rhombohedral BaTiO3(11-20) deposited on orthorhombic KCuO2(110)
functional: r²SCAN+rVV10
ideal work of separation (W_sep): 0.491 J m⁻²
minimum interfacial distance: 2.49 Å

I41/a ZrGeO4(001) on Fd-3m Lu2Ti2O7(100)
functional: r²SCAN+rVV10
ideal work of separation (W_sep): 1.92 J m⁻²
minimum interfacial distance: 2.04 Å
interfacial dipole energy: -0.0308 eV

cubic CdTe(100) deposited on scheelite HfGeO4(001)
functional: r²SCAN+rVV10
ideal work of separation (W_sep): 0.444 J m⁻²
minimum interfacial distance: 2.41 Å
interfacial dipole energy: 0.125 eV

body-centered cubic Na(111) deposited on hexagonal NbSe2(0001), lattice match 2
functional: r²SCAN+rVV10
ideal work of separation (W_sep): 1.58 J m⁻²
minimum interfacial distance: 2.85 Å
work function difference (Na minus NbSe2): -3.09 eV

orthorhombic SiS2(010) deposited on tetragonal AgLaOS(001)
functional: r²SCAN+rVV10
ideal work of separation (W_sep): 0.454 J m⁻²
minimum interfacial distance: 2.52 Å
interfacial dipole energy: -0.823 eV

P63/mcm Sc5Ge3(0001) on P63/mmc Ta2GaC(0001)
functional: r²SCAN+rVV10
ideal work of separation (W_sep): 3.72 J m⁻²
minimum interfacial distance: 2.68 Å
work function difference (Sc5Ge3 minus Ta2GaC): -0.819 eV

cubic GaSb(111)A deposited on rhombohedral ZnGeO3(0001)
functional: r²SCAN+rVV10
ideal work of separation (W_sep): 0.757 J m⁻²
minimum interfacial distance: 2.21 Å
interfacial dipole energy: 0.350 eV

Cmcm InBr(110) on R-3c Al2O3(01-12)
functional: r²SCAN+rVV10
ideal work of separation (W_sep): 0.621 J m⁻²
minimum interfacial distance: 2.39 Å
interfacial dipole energy: 0.665 eV

Imma SiB3(110) on P-4m2 InGaP2(100) [zincblende (110)]
functional: r²SCAN+rVV10
ideal work of separation (W_sep): 2.07 J m⁻²
minimum interfacial distance: 1.94 Å
interfacial dipole energy: -0.845 eV

inverse perovskite Ti3InN(100) deposited on orthorhombic PdSi(011)
functional: r²SCAN+rVV10
ideal work of separation (W_sep): 3.06 J m⁻²
minimum interfacial distance: 1.83 Å
work function difference (Ti3InN minus PdSi): -1.26 eV

P213 OsSi(100) on P-4m2 HgCdTe2(001) [zincblende (100)]
functional: r²SCAN+rVV10
ideal work of separation (W_sep): 1.47 J m⁻²
minimum interfacial distance: 2.65 Å
interfacial dipole energy: 0.301 eV

NiAs-type RhTe(10-10) deposited on bcc Cr(110)
functional: r²SCAN+rVV10
ideal work of separation (W_sep): 2.68 J m⁻²
minimum interfacial distance: 2.57 Å
work function difference (RhTe minus Cr): -0.0100 eV

defect chalcopyrite ZnAl2Te4(001) deposited on cubic BaSnO3(100), lattice match 2
functional: r²SCAN+rVV10
ideal work of separation (W_sep): 1.72 J m⁻²
minimum interfacial distance: 1.84 Å
interfacial dipole energy: 1.26 eV

R-3m RbLuS2(0001) on F-43m ZnS(111)A
functional: r²SCAN+rVV10
ideal work of separation (W_sep): 0.291 J m⁻²
minimum interfacial distance: 3.25 Å
interfacial dipole energy: -1.39 eV

I4/mcm Pt3Ge(211) on Pm-3m ErMg(110)
functional: r²SCAN+rVV10
ideal work of separation (W_sep): 4.03 J m⁻²
minimum interfacial distance: 2.54 Å
work function difference (Pt3Ge minus ErMg): 1.44 eV

matlockite-type PbBrF(001) deposited on trigonal BaMg2Sb2(0001)
functional: r²SCAN+rVV10
ideal work of separation (W_sep): 0.351 J m⁻²
minimum interfacial distance: 2.76 Å
interfacial dipole energy: -0.0571 eV

cubic Yb(100) deposited on cubic LaPt2(100)
functional: r²SCAN+rVV10
ideal work of separation (W_sep): 2.87 J m⁻²
minimum interfacial distance: 2.76 Å
work function difference (Yb minus LaPt2): -0.741 eV

tetragonal Ti5Si4(001) deposited on hexagonal Mg(0001)
functional: r²SCAN+rVV10
ideal work of separation (W_sep): 1.95 J m⁻²
minimum interfacial distance: 2.61 Å
work function difference (Ti5Si4 minus Mg): 0.522 eV

C49 HfGe2(010) deposited on orthorhombic AlGaN2(100) [wurtzite (11-20)]
functional: r²SCAN+rVV10
remark: this method failed a lab check: work of separation
ideal work of separation (W_sep): 2.65 J m⁻²

body-centered cubic Li(110) deposited on ε-Ni3N(10-11)
functional: r²SCAN+rVV10
ideal work of separation (W_sep): 2.73 J m⁻²
minimum interfacial distance: 2.42 Å
work function difference (Li minus Ni3N): -1.22 eV

monoclinic MoTe2(001) deposited on tetragonal LaOBr(001)
functional: r²SCAN+rVV10
remark: this method failed a lab check: work of separation
ideal work of separation (W_sep): 0.212 J m⁻²

P2/c InNbO4(110) on Fm-3m NaBr(110)
functional: r²SCAN+rVV10
ideal work of separation (W_sep): 0.491 J m⁻²
minimum interfacial distance: 2.21 Å
interfacial dipole energy: 0.397 eV

fcc Ni(100) deposited on cubic BaO(100)
functional: r²SCAN+rVV10
remark: this method failed a lab check: work of separation
ideal work of separation (W_sep): 1.03 J m⁻²

cubic ZrIr3(111) deposited on face-centered cubic Au(111)
functional: r²SCAN+rVV10
ideal work of separation (W_sep): 3.57 J m⁻²
minimum interfacial distance: 2.81 Å
work function difference (ZrIr3 minus Au): -0.507 eV